Computed values

HSE06 gives an As vacancy with extra F near the As-terminated GaAs(001)/Al2O3 interface (distance from interface 1 0.7 Å, within GaAs, upper (001) face ending in As and adjoining Al2O3) (remark: one site in one model; its depth differs with its charge; this method missed its lab check) a Fermi contact coupling of 69Ga at the atom carrying the most spin, charge state +1 of 1463.4 MHz.